PBEsol predicts that HfNb₂VO₈ (Pmmm) has a formation energy of -2.83 eV per atom.

AM05 gives ScAlB₂N₄ (Pm) a formation energy of -1.22 eV per atom.

PET-OMat-S (machine-learned potential) gives YAgIn (I4mm) a formation energy of -0.31 eV per atom.

BLYP gives C16 Zr₂Fe (remark: doubtful: it includes the strain energy of another functional's geometry) a formation energy of -0.14 eV per atom.

PBE predicts that Al₅SbP₃As (P1) has a formation energy of -0.48 eV per atom.

r2SCAN gives Ni₃PdGe₂Si₂ (Pm) (remark: doubtful: it includes the strain energy of another functional's geometry) a formation energy of -0.36 eV per atom.

LDA gives VIrO₄ (Cmmm) a formation energy of -1.95 eV per atom.

r2SCAN predicts that HfZr₅Au₂Ag (Fmm2) has a formation energy of -0.35 eV per atom.